Compound, Symmetry, System, Functional, Result, expt.
Ga4In4Se7Te, P1, "In-site Tl (Tl_{In}) (site 1 of 4), 1 in every 8 substituted", rVV10, a 4.032 angstrom; b 6.985 angstrom; c-axis length 16.97 angstrom; mean dopant-site bond length (CN = 4) 2.789 angstrom; volume change per atom 0.277 %, -
Cu2Pd5Sb, C2/m, -, r2SCAN, a 5.746 angstrom; b 5.746 angstrom; c-axis length 7.666 angstrom, -
In3Ni2, P-3m1, -, r2SCAN, a 4.377 angstrom; c-axis length 5.303 angstrom, "a = 4.39, c = 5.3 Å (δ', D5_13)"
post-perovskite MgGeO3, Cmcm, "Sn substituting for Mg, 1 in 6", PBEsol, a 2.873 angstrom; b 9.577 angstrom; c-axis length 7.060 angstrom; mean dopant-site bond length (CN = 8) 2.386 angstrom; volume change per atom 5.855 %, -
ZrO2, P42/nmc, -, HSE06, a 3.591 angstrom; c-axis length 5.198 angstrom, "a = 5.11 Å (tetragonal, face-centred fluorite-type cell)"
C49 TiSi2, Cmcm, "Ag substituting for Si (12-fold site), 1 in 20", r2SCAN, a 3.548 angstrom; b 13.56 angstrom; c-axis length 3.596 angstrom; mean dopant-site bond length (CN = 12) 2.803 angstrom; volume change per atom 1.570 %, -
SnZnMnSe4, Imma, -, r2SCAN, a 7.661 angstrom; b 7.824 angstrom; c-axis length 11.10 angstrom, -
Ba2MgSi2O7 (dibarium magnesium disilicate), P-42_1m, "Si-site Sn (Sn_{Si}), 1 in every 8 substituted", HSE06, a 8.262 angstrom; c-axis length 5.481 angstrom; mean dopant-site bond length (CN = 4) 1.938 angstrom; volume change per atom 2.227 %, -